{"formula": "monoclinic LaTaO4", "sg": "P21/c", "case": "(001) surface, 11.5 Å film", "xc": "r2SCAN+rVV10", "ionization potential [eV]": 5.92}